Computed values

| Formula | System | Method | Remark | Result |
|---|---|---|---|---|
| Si–N bond cleavage by HF2⁻ at Si(NH2)2-NH in the Si(NH2)2NH(SiH2NH)2 ring (silicon nitride cluster model) in aqueous solution | 3 additional explicit water molecules, 1 M etchant, associative mechanism | r²SCAN-D4/SMD//B3LYP-D4 | this method missed its lab check | Gibbs free energy of the product complex relative to the separated reactants at 25 °C -68.9 kJ mol⁻¹ |
| In-Zn-O in the amorphous phase (In:Zn at. ratio 1:2) | Zn atom (neighbours O at 1.92, 1.96, 1.96 and 2.07 Å; H at 1.79 Å; nearest metal Zn at 2.93 Å; 1.79 Å from the defect) at interstitial H (charge 0; as H on metal; nearest metals Zn at 1.7 Å, Zn at 1.8 Å, In at 2.3 Å, In at 2.7 Å and Zn at 3.5 Å) | LAK on r²SCAN geometries | a learned potential made the glass; this form is never the stable one in HSE06 | s contribution to the local spin moment in the PAW sphere -0.010 electrons; atomic p spin population (PAW sphere) -0.009 electrons; d contribution to the atomic spin moment inside the PAW sphere 0.069 electrons |
| subsurface interstitial N under the stepped Mo(321) surface | 1.8 N atoms/nm², most stable site 2.15 to 4.3 Å deep | rev-vdW-DF2 | - | maximum displacement of the host atoms 0.51 Å; elastic strain energy stored in the host lattice 1.54 eV |
| interstitial H in a non-crystalline In-Ga-Zn mixed oxide (In:Ga:Zn = 4:1:1 by moles of metal) | structure 1, 174 atoms per cell, EF = EC, μ = ½E(H2) | HISS | a learned potential made the glass; not checked against measurements; includes a lasting rearrangement of the glass | energy of formation at the most favourable site as a hydroxyl group with two neighbouring trapped electrons (charge -1) 0.16 eV |
| polar orthorhombic (Pca21) Hf0.5Zr0.5O2 with Ce on 6.25% of the cation sites | stress-free, one quasi-random Hf15Zr15Ce2O64 cell, single domain, axis 1 the long one and 3 along the polarization as counted from fluorite | DFT-PBEsol | not checked against measurements | stiffness matrix element C44 83 GPa; stiffness matrix element C55 83 GPa; stiffness matrix element C66 120 GPa |
| AlN(10-10) passivated with one NH2 group on every outermost Al and one H atom on every outermost N | gain peak (mostly the less bonded N-H stretch of hydrogen-bonded NH2 bonded to Al) in the infrared difference spectrum (after less before, reacting groups only, field normal to the surface, 20 cm-1 line width) of the step N-H* + SiMe3(NMe2) → N-SiMe3* + HNMe2, 0.9 nm² supercell | r²SCAN+rVV10 | not checked against measurements; the product may have lower forms | ΔIIR gained per cell (equal-height single line) 6.4 km/mol |
| In-Zn-O in the amorphous phase (In:Zn at. ratio 2:1) | O atom (bonded to 4 In; 3.36 Å from the defect) at an O vacancy (charge +2; the missing O was bonded to 3 In; nearest metals In at 2.2 Å, In at 2.4 Å, In at 2.6 Å, In at 3.2 Å and Zn at 3.3 Å) | DFT (r2SCAN) | not checked against measurements; a learned potential made the glass; without the cell's charged background, about 0.2 eV higher per unit of positive charge; with the core hole its sign may differ | ΔEB(O 1s, initial state) with respect to the pristine-film O average 0.33 eV; O 1s binding energy shift in the initial-state approximation, relative to the same atom without the defect 0.06 eV |
| adsorbed cyclo[CH2CH2CH2CH2CH2CH2] on the Al-terminated RuAl(100) surface | - | detailed balance with unit sticking on optB88-vdW//rev-vdW-DF2 | the same calculation in rev-vdW-DF2 missed its lab check on binding energies | lg(k_des/s⁻¹) at T = 200 °C 9.8; lg(k_des/s⁻¹) at T = 300 °C 10.7; lg(k_des/s⁻¹) at T = 400 °C 11.2 |
| a-In–Ga–Zn–O with cation ratio In:Ga:Zn = 2:1:2 | In atom (neighbours O at 2.04, 2.07, 2.09, 2.13 and 2.39 Å; nearest metal Zn at 3.04 Å; 4.72 Å from the defect) at an O vacancy (charge +1; the missing O was bonded to 1 In and 2 Ga; nearest metals Ga at 1.6 Å, Ga at 2.0 Å, In at 2.5 Å, Zn at 3.4 Å and Zn at 3.5 Å) | HSE06 on r²SCAN geometries | a learned potential made the glass; the structure isn't a minimum in HSE06; it may ionize in a larger cell; this form is never the stable one in HSE06 | s contribution to the local spin moment in the PAW sphere 0.001 electrons; atomic p spin population (PAW sphere) 0.000 electrons; d contribution to the atomic spin moment inside the PAW sphere 0.000 electrons |
| Sr-doped polar orthorhombic HfO2 (Pca2₁) with Sr on 3.12% of cation sites and charge-compensating vacancies on 1.56% of O sites | on a (111) polar-phase template at -1% epitaxial strain, in its own energetically favored orientation, one Hf31SrO63 quasirandom configuration | DFT-PBEsol | not checked against measurements | shortest pseudocubic lattice parameter 5.005 Å; intermediate-length cell edge in the pseudocubic setting 5.048 Å; longest edge of the pseudocubic cell 5.217 Å |
| In-Zn-O in the amorphous phase (In:Zn at. ratio 1:1) | In atom (with a share of the trapped electrons; neighbours O at 2.08, 2.15, 2.26 and 2.31 Å; nearest metal In at 2.87 Å; 2.76 Å from the defect) at interstitial H (charge -1; as a hydroxyl; nearest metals Zn at 2.5 Å, Zn at 2.6 Å, Zn at 2.7 Å, In at 2.8 Å and Zn at 3.0 Å) | r²SCAN ΔSCF | not checked against measurements; a learned potential made the glass; it may ionize in a larger cell; metals trap two of the electrons, and in HSE06 such forms are almost never as stable as charge +1; includes a lasting rearrangement of the glass; without the cell's charged background, about 0.2 eV higher per unit of positive charge | EB(In 3d) − ⟨EB(In 3d, defect-free film)⟩ -0.82 eV |
| gaseous WHCp2 | - | ωB97X-D3(BJ) | - | electric dipole moment 1.03 D |